DFT results

Crystal  Symmetry  Case  Functional  Remark  Result
La5Ru2Sn  Fmmm  -  optB88-vdW  -  N(E) within ~0.4 eV of EF 0.868 states/eV per atom
SrBiAs  Cmcm  neutral Bi vacancy, 30-atom simulation cell, with respect to the elemental phases  HSE06  doubtful: it includes the strain energy of another functional's geometry  formation energy E_f 0.58 eV
La3CrAlS7  P63  Se substituting for S (site 1 of 3), 1 in 14  r2SCAN  -  net magnetic moment of the simulation cell (spin only) 8 Bohr magnetons; maximum atom-resolved spin moment 3.575 Bohr magnetons
Au6CuAgSn6  R3  -  vdW-DF3-opt1  doubtful: it includes the strain energy of another functional's geometry  energy of mixing ΔE_mix (reference states: Au3AgSn3 and Au3CuSn3, both in space group R-3) -0.349 meV/atom